SnCd$_3$Se$_4$ in I$\bar{4}$2m, (100) slab, t$_{film}$ = 9.4 Å by PET-OMat-S (machine-learned potential) => surface energy 0.52 J m-2
AlScCl$_6$ in R3 by r²SCAN+D3(BJ) => mean atomic volume 23.8 Å³/atom
Sb$_4$SiS$_8$ in F$\bar{4}$3m by hybrid DFT (HSE06) => calculated bandgap 1.60 eV
Ag$_3$PSe$_4$ in Pmn2$_1$, Ni$_\text{Ag}$ (site 2 of 2), 1 in every 12 substituted by DFT (PBEsol) => calculated E$_{LUMO}$ − E$_{HOMO}$ 0.131 eV
Sr$_6$SeTe$_5$ in C2/m, (010) slab, t$_{film}$ = 13.9 Å by DFT (PBEsol) => CBM depth below vacuum 2.85 eV
CoZrGe in Pnma, (001) slab, t$_{film}$ = 10.7 Å by DFT (r2SCAN) => average nearest-neighbor distance 2.474 Å, slab thickness d between the centres of the outermost atoms 9.424 Å, shortest interatomic distance 2.299 Å
NbCo2 in Fd-3m, Au substituting for Nb, 1 in 8 by hybrid DFT (HSE06) (remark: doubtful: the cells may be in different spin or electronic states, so their differences needn't come from the stated change) => DOS within ~0.4 eV of E$_F$ 0.458 states/eV per atom, cell spin magnetic moment 34.4 μ_B
Pb$_2$SrI$_6$ in C2/m by hybrid DFT (HSE06) => m$_h$* (harmonic average over directions) 0.869 m_0
Zn$_3$Ca$_2$Sr in P4/mmm, (101) slab, t$_{film}$ = 10.5 Å by hybrid DFT (HSE06) => calculated bandgap 0.00 eV
ZrSn3S6Se2 in P3m1, As substituting for Se (next to 3 Zr), 1 in 6 by SevenNet-l3i5+D3(BJ) (machine-learned potential) => substitution energy E$_{sub}$ 1.65 eV
InGaTe3 in Cc, (010) surface, 12.8 Å film by SCAN+rVV10 (remark: doubtful: it includes the strain energy of another functional's geometry) => surface energy 0.35 J m-2
beta-H$_2$CoO$_2$, 2D slab, 1 ML by hybrid DFT (HSE06) => maximum local spin moment 2.711 μ_B
InPtTh in P$\bar{6}$2m by DFT (r2SCAN) => cell length a 7.592 Å, unit-cell parameter c 4.197 Å; vs experimental value: a = 7.535 Å (Fe2P type, along a)
Sn$_3$Ir$_2$ in C2/c, (010) slab, t$_{film}$ = 6.0 Å by DFT (LDA) => vacuum work function 4.61 eV
VTi$_3$Ge$_4$Si$_4$ in C2, neutral H$_\text{i}$, 36-atom supercell, referenced to the pure elements by DFT (r2SCAN) => formation energy 0.63 eV
InHg$_2$AgSe$_4$ in I$\bar{4}$2m by DFT (PBEsol) => calculated E$_{LUMO}$ − E$_{HOMO}$ 0.000 eV
Ir3Cu2 in R-3m, Mn substituting for Ir (next to 6 Cu and 6 Ir), 1 in 21 by DFT (PBEsol) => DOS within ~0.4 eV of E$_F$ 0.848 states/eV per atom, spin polarisation in the vicinity of the Fermi level 0.18 %, cell spin magnetic moment 3.86 μ_B, maximum local spin moment 3.305 μ_B
Pd5Ag4Zn in P4/mmm, (110) surface, 6.0 Å film by DFT (PBEsol) => vacuum work function 4.95 eV
Cu$_2$SrAsSb in P4/nmm, Sn$_\text{Sb}$, 1 in every 8 substituted by TASK => DOS within ~0.4 eV of E$_F$ 0.324 states/eV per atom
Zn$_2$MgS$_2$Te in Imm2 by DFT (LDA) (remark: doubtful: it includes the strain energy of another functional's geometry) => formation energy from the elements -0.77 eV per atom
TaCsSBr$_4$ in C2 by hybrid DFT (HSE06) (remark: doubtful: it includes the strain energy of another functional's geometry) => formation energy from the elements -1.34 eV per atom
InZn$_5$Zr$_6$ in Immm, (001) slab, t$_{film}$ = 6.5 Å by r²SCAN+SOC => vacuum work function 3.87 eV
ZrMo3S6Te2 in P3m1, neutral Mo-on-Te antisite (site 1 of 2), 36-atom cell by TPSS => DOS within ~0.4 eV of E$_F$ 0.382 states/eV per atom
PtZn3 in I4/mmm, (100) surface, 3.8 Å film by DFT (PBEsol) => surface energy 1.24 J m-2